Simulation summary

Q: What does v2-sregTM give for tetragonal ordered Hf0.5Zr0.5IrCoIn in P-4m2 (-0.8% biaxial strain in the (001) plane)?
A: The calculated energy band gap is 0.00 eV.

Task: estimate the PBE+U result for rhombohedral KCu3V4O12 in R-3.
Answer: maximum local spin moment 0.920 μ_B

Q: What does DFT-r2SCAN give for monoclinic SrPb5Se6 in C2/m?
A: The volume per atom is 29.8 Å3/atom.

Q: What does BEEF-vdW give for tetragonal Cr2Ru3Al in P4/mmm?
A: The DOS within ~0.2 eV of EF is 0.882 states/eV per atom, the electron spin polarization in an energy window around EF is 70.95 %, the maximum local spin moment is 1.570 μ_B, the magnetocrystalline anisotropy energy (positive for an easy axis) is 0.018 meV atom⁻¹, the magnetocrystalline anisotropy energy per unit volume (positive values favor an easy axis) is 0.229 MJ/m³ and the mL (most magnetic element) is 0.020 μ_B.

Q: What does DFT-PBEsol give for C15 ZrFe2 in Fd-3m (-1% biaxial strain in the (001) plane)?
A: The DOS within ~0.2 eV of EF is 0.929 states/eV per atom, the electron spin polarization in an energy window around EF is -18.34 %, the maximum local spin moment is 1.677 μ_B, the strain energy Es is 2.204 meV atom⁻¹ and the average in-plane normal stress (+ tensile, − compressive) is -2.423 GPa.
When unstrained ZrFe2 (MgCu2 type, Fd-3m) is measured, the ordered moment is 1.56 μB (for Fe).

Q: What does DFT-r2SCAN give for tetragonal Pb2IrO4 in P4/mmm (remark: doubtful: a missing or small moment may come from starting with too little spin, or none)?
A: The DOS within ~0.4 eV of EF is 0.762 states/eV per atom.

Q: What does PET-OMat-S (machine-learned potential) give for orthorhombic Zr3Ru2Cu in Cmmm (remark: without LO-TO splitting)?
A: The ω_max(Γ) is 213 cm⁻¹.

Q: What does DFT-r2SCAN give for orthorhombic VFe5 in Cmmm (remark: doubtful)?
A: The volume per atom is 11.9 Å3/atom.